{"compound": "ordered Zr0.5Ti0.5TaN2", "space_group": "Pmm2", "system": "neutral N vacancy (VN) (next to 3 Ta, 1 Ti and 2 Zr), 32-atom supercell, elemental reference states", "method": "MS-PBEl", "remark": "doubtful: it includes the strain energy of another functional's geometry", "formation energy E_f [eV]": 2.5}
{"compound": "ordered Mg0.125Zn0.875S0.875Te0.125", "space_group": "P1", "system": "neutral Zn vacancy (VZn) (site 3 of 7), 32-atom supercell, elemental reference states", "method": "r2SCAN", "formation energy E_f [eV]": 2.6}
{"compound": "Ti2AgAl3 intermetallic", "space_group": "P3m1", "system": "neutral Ti antisite on the Ag site (TiAg), 24-atom supercell, elemental reference states", "method": "HSE06", "remark": "doubtful: it includes the strain energy of another functional's geometry", "formation energy E_f [eV]": 0.0}
{"compound": "Hf2TiPt9 intermetallic", "space_group": "P4/mmm", "system": "neutral Pt antisite on the Hf site (PtHf), 48-atom supercell, elemental reference states", "method": "PBEsol", "remark": "doubtful", "formation energy E_f [eV]": 4.0}
{"compound": "TiTaAl2", "space_group": "P4/mmm", "system": "neutral Ta vacancy, 32-atom cell, from the pure elements", "method": "PET-OMat-S (machine-learned potential)", "formation energy E_f [eV]": 1.3}
{"compound": "W2Mo2Ir3Pt intermetallic", "space_group": "Pmm2", "system": "neutral Mo vacancy (VMo), 32-atom supercell, elemental reference states", "method": "PET-OMAD-S (machine-learned potential)", "formation energy E_f [eV]": 2.7}
{"compound": "W2Ir5Pt intermetallic", "space_group": "Amm2", "system": "neutral W vacancy (VW) (site 1 of 2), 32-atom supercell, elemental reference states", "method": "LDA", "remark": "doubtful: it includes the strain energy of another functional's geometry", "formation energy E_f [eV]": 2.3}
{"compound": "CaB2S4", "space_group": "Cc", "system": "neutral B vacancy (VB) (3-fold site), 42-atom supercell, elemental reference states", "method": "r2SCAN", "formation energy E_f [eV]": 2.6}
{"compound": "CsKAgSb", "space_group": "P21/m", "system": "neutral Ag-on-K antisite, 32-atom cell, from the pure elements", "method": "BEEF-vdW", "remark": "doubtful: it includes the strain energy of another functional's geometry", "formation energy E_f [eV]": 1.2}
{"compound": "Ca2Cu3ZnGa4 intermetallic", "space_group": "P-4m2", "system": "neutral Ca antisite on the Ga site (CaGa) (site 2 of 3), 30-atom supercell, elemental reference states", "method": "HSE06", "remark": "doubtful: it includes the strain energy of another functional's geometry", "formation energy E_f [eV]": 1.4}
{"compound": "rubidium rhodium fluoride Rb2RhF6", "space_group": "P-3m1", "system": "neutral Rb vacancy (VRb), 27-atom supercell, elemental reference states", "method": "AM05", "remark": "doubtful: it includes the strain energy of another functional's geometry", "formation energy E_f [eV]": 5.3}
{"compound": "Sn2BiSbSe5", "space_group": "Cm", "system": "neutral Se vacancy (VSe) (site 4 of 5), 36-atom supercell, elemental reference states", "method": "HSE06", "remark": "doubtful: it includes the strain energy of another functional's geometry", "formation energy E_f [eV]": 1.8}
{"compound": "ordered GaSe0.5S0.5", "space_group": "Cm", "system": "neutral Se vacancy (VSe) (site 3 of 3), 36-atom supercell, elemental reference states", "method": "rVV10", "formation energy E_f [eV]": 2.4}
{"compound": "InAl2BN4", "space_group": "P-42m", "system": "neutral In vacancy (VIn), 32-atom supercell, elemental reference states", "method": "PBEsol", "formation energy E_f [eV]": 4.3}
{"compound": "ruthenium aluminum boride Ru4Al3B2", "space_group": "P4/mmm", "system": "neutral Al vacancy (VAl) (next to 2 Al, 4 B and 8 Ru), 36-atom supercell, elemental reference states", "method": "SevenNet-l3i5 (machine-learned potential)", "formation energy E_f [eV]": 2.2}
{"compound": "Ti4CuSi4", "space_group": "C2/m", "system": "neutral Ti interstitial, 27-atom cell, from the pure elements", "method": "r2SCAN", "formation energy E_f [eV]": 2.9}
{"compound": "barium iridium gallium oxide BaIrGaO6", "space_group": "P312", "system": "neutral H interstitial defect (H_i), 27-atom supercell, elemental reference states", "method": "mBEEF", "remark": "doubtful: it includes the strain energy of another functional's geometry", "formation energy E_f [eV]": -1.4}
{"compound": "In7N2PAs4", "space_group": "Imm2", "system": "neutral N vacancy (VN) (site 1 of 2), 28-atom supercell, elemental reference states", "method": "r2SCAN+rVV10", "remark": "doubtful: it includes the strain energy of another functional's geometry", "formation energy E_f [eV]": 0.4}
{"compound": "Nb2CN", "space_group": "P-6m2", "system": "neutral N vacancy (site 1 of 2), 48-atom cell, from the pure elements", "method": "r2SCAN", "formation energy E_f [eV]": 3.9}
{"compound": "ordered Cs0.5K0.5CdSb", "space_group": "P-3m1", "system": "neutral Sb antisite on the Cd site (SbCd), 24-atom supercell, elemental reference states", "method": "SevenNet-l3i5 (machine-learned potential)", "formation energy E_f [eV]": 0.4}
{"compound": "Ca2Sc2Sb2P", "space_group": "I4/mmm", "system": "neutral P-on-Sb antisite, 35-atom cell, from the pure elements", "method": "r2SCAN+D3(BJ)", "formation energy E_f [eV]": 0.2}
{"compound": "scandium osmium germanide ScOsGe", "space_group": "P-62m", "system": "neutral H interstitial defect (H_i), 27-atom supercell, elemental reference states", "method": "MACE-MPA-0 (machine-learned potential)", "formation energy E_f [eV]": 0.0}
{"compound": "TcF2Cl2", "space_group": "Cmmm", "system": "neutral Cl antisite on the Tc site (ClTc), 30-atom supercell, elemental reference states", "method": "r2SCAN", "remark": "doubtful: it includes the strain energy of another functional's geometry", "formation energy E_f [eV]": 6.0}
{"compound": "cobalt zinc silicide Co4ZnSi3", "space_group": "R3", "system": "neutral Zn antisite on the Co site (ZnCo) (next to 6 Co, 5 Si and 2 Zn), 32-atom supercell, elemental reference states", "method": "PBEsol", "formation energy E_f [eV]": 1.0}